| formula | case | theory | remark | ¹⁷O QCC (C_Q) [MHz] |
|---|---|---|---|---|
| low-density a-InGaZnO4 (ρ = 5.53 g/cm³) | O atom (bonded to 2 In and 1 Ga; 3.38 Å from the defect) at an O vacancy holding two H (charge 0; as two H on metals; the missing O was bonded to 3 In and 1 Ga; nearest metals Ga at 1.9 Å, In at 2.3 Å, In at 2.4 Å, In at 2.8 Å and In at 3.6 Å) | HSE06 on r²SCAN geometries | such values missed their lab check; a learned potential made the glass; includes a lasting rearrangement of the glass | 5.27 |